compound & case & functional & remark & contribution of tantalum 6s atomic orbitals to the molecular orbital holding the excess electron in the relaxed anion [%] & contribution of tantalum 5d atomic orbitals to the molecular orbital holding the excess electron in the relaxed anion [%] & fraction of the excess-electron orbital not spanned by the occupied free-atom shells at the anion equilibrium geometry [%] & excess-electron orbital RMS radius (optimised anion) [Å] \\
\hline
gaseous TaF2 & name: tantalum difluoride & ωB97M-V//ωB97X-D3(BJ) & a ground state's spin is unsure & 76 & 20 & 4 & 2.2 \\